First-principles data

r²SCAN+rVV10 in VASP gives SiCl2 on an initially clean (100) surface of TiN (molecular adsorbate, areal density 0.86 nm⁻²) (remark: this method missed its lab check) an electronic adsorption energy ΔE_ads, exothermic negative of -2.62 eV.

LC-ωPBE-D3(BJ)/SMD//B3LYP-D4 with no outer waters gives the aqueous conversion of [NiF4(H2O)2]²⁻ (distorted octahedral, triplet) to [NiF4]²⁻ (tetrahedral, triplet) (atom balance closed with H2O(liq)) (remark: not checked against measurements; a species may have a lower form) a ΔG°(25 °C) of -4.1 kJ mol⁻¹.

r²SCAN+rVV10 predicts that vacancy-compensated In-doped Pca2₁ HfO2, In on 6.25% of cation sites and vacancies on 1.56% of O sites ((111) epitaxial film, 0% biaxial strain, alloy modeled by one Hf30In2O63 SQS) has an In effective coordination number of 6.1, a mean bond length at In sites of 2.180 Å, a Hf effective coordination number of 6.7, a mean bond length at Hf sites of 2.129 Å, an O effective coordination number of 3.4 and a mean bond length at O sites of 2.131 Å.

transition-state theory with Eckart tunneling on ωB97M-V//ωB97X-D3(BJ) predicts that the gas-phase ligand exchange AlF3 + SiH2Cl2 → AlClF2 + SiH2ClF (remark: not checked against measurements; overstated, as the saddle lies below the reactants) has a log10 of the fraction of collisions leading to reaction at 100 °C (high-pressure limit) of -2.6, a log10 of the fraction of collisions leading to reaction at 200 °C (high-pressure limit) of -3.1, a log10 of the fraction of collisions leading to reaction at 300 °C (high-pressure limit) of -3.4 and a log10 of the fraction of collisions leading to reaction at 400 °C (high-pressure limit) of -3.6.

optB88-vdW//rev-vdW-DF2 predicts that the bond scission of adsorbed BH2F that gives BH2* and F* on rhodium (111) (remark: not checked against measurements) has a reaction energy with each species adsorbed separately of -0.47 eV.

PBEsol predicts that interstitial N at the coincidence interface of C54 TiSi2(001) with Si-terminated 3C-SiC(111) (one solute atom in 0.59 nm², cells matched 3:7 at the surfaces, in-plane twist 10.7°, SiC strains 1.6% and 1%, abc setting ordered shortest to longest) (remark: the same calculation in r2SCAN missed its lab check; an idealized interface, with no sites tried inside the SiC) has a ΔW_sep per solute atom (Rice-Wang), solute on the TiSi2 fracture surface, negative for embrittlement of 0.06 eV.

harmonic transition-state theory on RPBE//rev-vdW-DF2 predicts that the reaction Al(N(CH3)2)3Br* → Al(N(CH3)2)2Br* + N(CH3)2* on Al/Sc-terminated Al3Sc(111) has a log10 kf(200 °C) in s⁻¹ of 6.9, a log10 kf(300 °C) in s⁻¹ of 8.1, a log10 kf(400 °C) in s⁻¹ of 8.9 and a common logarithm of the rate constant of the back reaction in s⁻¹ per site, at 300 °C and unit coverages of 3.3.

ωB97M-V//ωB97X-D3(BJ) gives the gas-phase dissociation IrMeCl2 → IrMeCl + Cl (remark: not checked against measurements; a ground state's spin is unsure) a bond dissociation energy (BDE) at 0 K of 3.56 eV.

optB88-vdW//rev-vdW-DF2 predicts that CC(O)CC(CF2)O adsorbed on Al-terminated θ-CuAl2(001) (remark: the same calculation in rev-vdW-DF2 missed its lab check; the surface itself rearranges) has a formation energy (gas-phase reference states: CH4, H2O, HF, H2) of 6.99 eV.

r²SCAN-D4/SMD//B3LYP-D4 with 12 explicit outer waters predicts that the aqueous half-reaction [Cu(CH3O3S)(H2O)5]⁺ + e⁻ ⇌ [Cu(CH3O3S)(H2O)3] + 2 H2O (ligand, in any protonation state: methanesulfonate) (remark: the method's mean absolute error on like measurements is 0.30 V) has a standard electrode potential relative to the standard hydrogen electrode (SHE) of -0.08 V.

PBEsol ΔSCF on r²SCAN+rVV10 geometries gives a C atom (in C8H19MoN2O; bonded to N and 3 C; one of 2 alike) of the adsorbed product of the step O-Mo(NtBu)2(NMe2)* + H2O → O-Mo(NtBu)2(OH)* + HNMe2 (earlier: Mo(NtBu)2(NMe2)2 binds at O-H and loses NMe2 as HNMe2) on hydroxylated α-cristobalite SiO2(101) (single silanols, 4.9 OH/nm²) (adsorbed at a surface density of 0.61 × 10¹⁴ per cm²) (remark: not checked against measurements; the product may have lower forms) a core-level C 1s binding-energy shift (relative to C bonded to N and 3 C in gaseous Mo(NtBu)2(NMe2)2) of 0.39 eV.

LDA on PBEsol geometries gives antisite disorder in Al8Mo3 (space group C2/m) (long-range order parameter 0.01, where 1 is ordered and 0 random) (remark: a cell changed shape, which a film might not allow) a N(EF) of 0.54 states/(eV atom) and an E − E_perfect per atom of 0.246 eV per atom.

LAK on r²SCAN geometries gives an O atom (bonded to 3 In at 2.07 to 2.14 Å) in amorphous In-Ga-Zn-O (In:Ga:Zn = 3:1:2) (defect-free, melt-quenched sample 4) (remark: such values missed their lab check; a learned potential made the glass) a ¹⁷O quadrupolar coupling constant C_Q of 2.44 MHz.

HSE06+rVV10 on r²SCAN+rVV10 geometries predicts that one Bi atom on a substrate-free 1H-WSe2 single layer with an isolated Se vacancy in the upper atomic plane of Se (as adsorbed, incident from above, supercell with 80 atoms in the sheet) has a top filled electronic level, measured from the vacuum level on the side where the atom sits of -5.41 eV and a LUMO energy relative to the vacuum level on the atom's side of -4.85 eV.

r²SCAN on HSE06 geometries gives a B-for-Si substitution complexed with a H interstitial in 4H-silicon carbide (4H polytype, charge -1, spin 1/2, on the hexagonal site of Si, about C3v symmetry, nucleus: C with 4 Si at 1.88 to 1.91 Å, 4.33 Å from the atom with the most spin, mean of 3 alike) a site spin magnetisation (Voronoi-cell integration) of 0.017 electrons.

ωB97X-D3(BJ) predicts that gaseous RhMe(CO)2 (name: dicarbonyl(methyl)rhodium) has a net Hirshfeld charge on the Rh atom of 0.27 e, a net Hirshfeld charge on the Me ligand of -0.19 e, a lowest carbonyl ligand Hirshfeld charge q(CO) of -0.05 e and a most positive carbonyl ligand charge (Hirshfeld) of -0.04 e.